Computed values

Ta5Ni (C2/m, monoclinic)
functional: r2SCAN
unscreened Drude ħω_p: 4.78 eV
smallest principal value of unscreened ħω_p: 3.68 eV
energy of the lowest plasmon mode: 21.47 eV
quasi-static Q_LSPR (−ε1/ε2) at 633 nm: 0.32
solar absorptance of an opaque sample: 34 %
luminous transmittance of a 10 nm thick film: 18 %

Na2GaF5 (Cmcm, orthorhombic)
functional: r2SCAN
enthalpy of formation: -2.98 eV/atom

beta-PdCl2 (R-3, rhombohedral)
functional: r2SCAN+rVV10
CBM effective mass: 2.20 m0

Li8Hg3 (R-3m, rhombohedral)
functional: r2SCAN
average Bader volume of Li: 4.0 Å^3
average Bader volume of Hg: 52.5 Å^3

KYTiO4 (Pbcm, orthorhombic)
functional: r2SCAN
shortest Ti–O distance: 1.74 Å
shortest Y–O distance: 2.16 Å
shortest K–O distance: 2.68 Å

GdCo2B2 (I4/mmm, tetragonal)
functional: r2SCAN
shear modulus G: 109 GPa
Young's modulus E: 264 GPa
negative ratio of transverse to axial strain: 0.21
theoretical density: 8.21 g cm⁻³
bulk modulus B: 147 GPa
universal anisotropy index A^U: 0.38

K5Pa3Se8 (R-3m, rhombohedral)
functional: r2SCAN+rVV10
electron effective mass in the ab plane: 8.8 m0
electron effective mass along [001]: 12 m0

Sr4CaAu2O8 (I4/mmm, tetragonal)
functional: r2SCAN
CBM effective mass: 0.62 m0

Ca5MgAg6 (Immm, orthorhombic)
functional: r2SCAN
shortest Mg–Ag distance: 2.90 Å
shortest Ca–Ag distance: 3.08 Å

Rb3LiU3Se8 (R-3m, rhombohedral)
functional: r2SCAN+rVV10
convex hull distance ΔE_hull: 34 meV/atom
crystal binding energy relative to isolated atoms: 4.45 eV/atom
theoretical density: 5.57 g cm⁻³
ΔEf with SOC: -1.540 eV/atom

Ba6AgBi2I3 (C2/m, monoclinic)
functional: HSE06
calculated energy gap: 0.00 eV

CaC2O4·H2O (P21/c, monoclinic)
functional: r2SCAN+rVV10
average partial charge on calcium by Bader partitioning: 1.67 e
average partial charge on hydrogen by Bader partitioning: 0.63 e
average partial charge on carbon by Bader partitioning: 1.75 e
average partial charge on oxygen by Bader partitioning: -1.28 e